Calculated properties

α-cristobalite SiO2(101) with 4.9 single silanols per nm², gain peak (mostly the antisymmetric C-H stretch of CH3 bonded to N; the lower in wavenumber of 2 such) in the infrared difference spectrum (after less before, reacting groups only, field normal to the surface, 20 cm-1 line width) of the step Hf-O-H* + Zr(NMe2)4 → Hf-O-Zr(NMe2)3* + HNMe2 (earlier: HfCl4 binds at O-H and loses Cl as HCl, then H2O replaces the grafted group's Cl with OH, releasing HCl (three times)), 1.6 nm² cell | r2SCAN+rVV10 (remark: not checked against measurements; the product may have lower forms) | gain in integrated IR intensity per cell, taken as that of one line of matching height: 56 km/mol